First-principles data

| Formula | Symmetry | Case | Functional | Remark | Surface energy σ [J/m^2] |
|---|---|---|---|---|---|
| SrAg2AlSe4 (001) | I222 | 11.7 Å thick layer | r²SCAN | - | 0.4 |
| CaCu2S2 (11-20) | P-3m1 | 15.4 Å thick layer | MACE-MPA-0 (machine-learned potential) | - | 0.5 |
| wolframite-type ScTaO4 (110) | - | 7.3 Å thick layer | LDA | doubtful: it includes the strain energy of another functional's geometry | 1.6 |
| WPt12 | Im-3 | (001) surface, 3.7 Å film | PBEsol | - | 2.3 |